Simulation summary

ordered K₀.₄Li₀.₆Br(010) surface (space group C2/m), 6.3 Å film / PBEsol / ionization potential 5.83 eV
K₃H₂GeNO₃ (space group P1̄), substitutional In on the Ge site (In_{Ge}), 1 in 4 / DD-RSH-CAM (remark: doubtful) / calculated widest gap near the Fermi level 4.592 eV